Computed values

- MgHg₇Te₈ (space group R3m, No. 160), (112̄0) facet: r²SCAN+rVV10 E_surf 0.29 J m⁻²
- RhCuZn2 (space group Fm-3m), (111) surface: r²SCAN E_surf 1.54 J m⁻²